compound  case  functional  elevation of Si relative to its starting height at an elapsed time of 5.71 fs [Å]  elevation of Si relative to its starting height at an elapsed time of 12.06 fs [Å]  elevation of Si relative to its starting height at an elapsed time of 18.11 fs [Å]  elevation of Si relative to its starting height at an elapsed time of 26.26 fs [Å]  elevation of Si relative to its starting height at an elapsed time of 34.95 fs [Å]  elevation of Si relative to its starting height at an elapsed time of 45.81 fs [Å]
NH2 + H on Si(100)-(2×1), one each per dimer, NH2 same-side along the row  recoil ejection of Si from the surface, kick along the outward normal to the Si atom, which has 4 Si-Si bonds to the surface and lies 3.49 Å below the highest atom, 1.18 nm² cell at 0 K, one trajectory after a recoil of 13.48 eV  r²SCAN molecular dynamics  0.54  1.07  1.51  2.03  2.51  3.05